Calculated properties

At the GGA-PBEsol level, Li9NSe3 [Pm-3m] shows a theoretical direct gap Eg,dir of 2.150 eV. At the GGA-PBEsol level, UCd2O5 [C2/c] (+3% biaxial strain in the (001) plane, other dimensions held) shows a theoretical direct gap Eg,dir of 1.985 eV. At the HSE level, BaTiS4 [C2/c] shows a theoretical direct gap Eg,dir of 2.459 eV. According to MN12-SX, Rb2CdZnF6 [Fm-3m, cubic] has a theoretical direct gap Eg,dir of 5.517 eV. According to HSE06@PBE, Ga2Al2Se3S [P3m1, trigonal] (under 2 GPa pressure) has a theoretical direct gap Eg,dir of 2.294 eV. At the evGW0@r²SCAN level, SnO2 [P6222] shows a theoretical direct gap Eg,dir of 4.932 eV. In experiments on SnO2 (P42/mnm), the band gap is 3.5 eV (approximate). According to HSE, Sn5STe4 [C2/m] (remark: doubtful: the gap is so narrow that the bands may be crossed or inverted) has a theoretical direct gap Eg,dir of 0.180 eV. According to HSE06+D3, C4H8N2O4 [C2/m, monoclinic] (+1.2% shear, axes [100] and [010]) has a theoretical direct gap Eg,dir of 4.583 eV, an elastic strain energy of 0.044 meV per atom and a shear stress of 0.136 GPa.